Simulation summary

* Zr5Pb3As (P63/mcm), neutral Zr vacancy (8-fold site), 36-atom cell, from the pure elements: HSE (remark: doubtful: it includes the strain energy of another functional's geometry) formation energy 2.45 eV